Computed values

Within PET-OMat-S (machine-learned potential), NiLi6 (space group R-3m) is found to have a shear modulus (Hill average) of 5.77 GPa, a Young's modulus (Hill average) of 15.92 GPa, an elastic constant C11 of 39.52 GPa, an elastic constant C12 of 15.91 GPa, an elastic constant C13 of 11.27 GPa and an elastic constant C33 of 41.72 GPa.